| formula | space group | case | method | remark | result |
|---|---|---|---|---|---|
| ordered Hf0.75Zr0.25O2 | P-42m, tetragonal | Zr_{Hf}[0] (site 1 of 2), 24-atom supercell, elemental reference states | HSE06 | - | defect formation enthalpy ΔH_f 0.06 eV |
| I2Se2Zr | - | Te_{Se} (site 1 of 2) in a sheet, 1 of 12 replaced | PBEsol | doubtful | electron affinity χ 4.46 eV |
| Ni5Se2Si | I4/mmm, tetragonal | - | r2SCAN+D3(BJ) | - | formation energy -0.43 eV atom⁻¹ |
| ordered In0.75Ga0.25Se0.75S0.25 | Pm, monoclinic | 2D sheet, 1-layer slab | HSE06+D3(BJ) | - | calculated bandgap 2.45 eV |
| O3W | P-421m, tetragonal | Zn_{W}, 1 of 8 replaced | optB88-vdW | - | total spin moment per cell 0.000 μ_B; maximum spin magnetic moment on a single atom 0.000 μ_B |
| AlAs3Ga2 | R3, rhombohedral | Ge_{Al} (site 1 of 2), 1 of 8 replaced | r2SCAN | doubtful | substitutional energy 2.05 eV |
| Pb3SSe5Sn3 | P3m1, trigonal | In_{Sn} (site 2 of 3), 1 of 12 replaced | WC | doubtful: it includes the strain energy of another functional's geometry | substitutional energy 0.11 eV |
| ordered W0.25Mo0.75S1.75Te0.25 | Pm, monoclinic | Nb_{Mo} (site 2 of 3), 1 of 12 replaced | r2SCAN+D3(BJ) | - | cell length a 5.572 Å; cell parameter along the b axis 3.229 Å; c-axis length 12.62 Å; mean dopant-site bond length (CN = 6) 2.495 Å; ΔV_atom/V_atom 0.113 % |